GGA-PBEsol gives CaHgBr2 (space group R-3m) a C44 of -0.27 GPa.
HSE06 gives ordered Mo₀.₂₅W₀.₇₅ (space group Immm) ((010) in-plane biaxial strain of -2%) a DOS near EF (about ±0.2 eV) of 0.347 states/eV per atom, an average vF of 8.807 10⁵ m/s, a strain energy of 24.08 meV atom⁻¹ and an average in-plane stress (tensile positive) of -12.90 GPa.
r²SCAN+D3(BJ) predicts that AuS (space group C2/m) (under biaxial strain of -2.25% in the (100) plane, other dimensions fixed) has a strain energy of 8.523 meV atom⁻¹ and an average in-plane stress (tensile positive) of -2.856 GPa.
PET-OMAD-S (machine-learned potential) gives Sn₃NO₄F₃ (space group R3) (remark: without LO-TO splitting) an ω_max(Γ) of 1319 1/cm.
r²SCAN+SOC gives HfZrTi₄ (space group Immm) a calculated Eg of 0.00 eV.
r²SCAN gives Sc₃In₃Ga₂N₈ (space group P2/m) ((010) in-plane biaxial strain of -1.2%) a static dielectric constant of 54.9.
PET-OMat-S+D3(BJ) (machine-learned potential) predicts that MgTiRhAl (space group F-43m) has a volume per atom of 14.7 Å^3/atom.
GGA-PBEsol gives Ga₅AlP₂As₄ (space group R3) a C13 of 32.83 GPa, a C33 of 163.9 GPa, a C44 of 36.18 GPa, a VRH Poisson's ratio of 0.251, an empirically estimated Vickers hardness of 6.729 GPa and an aggregate compressional wave velocity VP of 5.351 km s⁻¹.
PET-OMat-S (machine-learned potential) gives ordered Sc₂In₀.₅Al₀.₅ (space group P-6m2) (remark: without LO-TO splitting) an ω_max(Γ) of 271 1/cm.
LAK gives W₂NbB₂ (space group P4/mbm) a ΔEf of -0.31 eV per atom.
SevenNet-l3i5+D3(BJ) (machine-learned potential) gives NaAcSbH (space group P-6m2) (-1% [0001] uniaxial strain) a uniaxial stress (+ tensile, − compressive) of -0.816 GPa.
GGA-PBEsol gives Li2CaMgBr4Cl2 (space group P1) a ΔEf of -1.88 eV per atom.
GGA-PBEsol gives Ru2Si (space group Fm-3m) (at 4 GPa) a lowest ω_opt(Γ) (< 0 if imaginary) of 198.1 1/cm.
r²SCAN gives Cu2B2S3Se (space group C2) (+2% biaxial strain in the (001) plane, other dimensions held) an average distance from each atom to its closest neighbor of 2.067 Å, a shortest Cu–neighbor distance in the first coordination shell of 2.279 Å and a longest center-to-vertex distance in the Cu coordination polyhedron of 2.409 Å.
LDA gives Ca₄Cu₄Sb₃As (space group I4mm) a ΔEf of -0.70 eV per atom.
r²SCAN predicts that K₄InI₅ (space group I4/m) has a mean high-frequency relative permittivity of 3.305, an orientationally averaged refractive index in the long-wavelength limit of 1.818 and a birefringence n∥ − n⊥ relative to the optic axis of 0.072.